Calculated properties

ordered SrCuSi₀.₅Ge₀.₅ [Pmm2] by r2SCAN meta-GGA → density of electronic states g(E) within roughly 0.2 eV on either side of the Fermi level 0.543 states/eV per atom
tin [P4/nmm], uniaxial strain ε = +1% along [001] by WC → density of electronic states g(E) within roughly 0.4 eV on either side of the Fermi level 0.514 states/eV per atom
CsCdAs₃O₆ [R3] by GGA-PBEsol → bulk modulus 26 GPa
Mg2ZrSnO6 [P4/mmm] by WC → cell volume per atom 13.3 Å³ per atom
lithium hydroxide [R3m] by DFT-LDA → direction-averaged optical dielectric constant 2.607
Hf₄CN₃ [Cmmm], -1% equibiaxial strain in (001) by rev-vdW-DF2 → density of electronic states g(E) within roughly 0.2 eV on either side of the Fermi level 0.262 states/eV per atom
Ti₂SiO₂ [I-4m2] by PBE+D3(BJ) → cell volume per atom 15.7 Å³ per atom
Co2Pt3PdSi3 [Amm2] by BLYP → magnetic moment per atom 0.23 μB per atom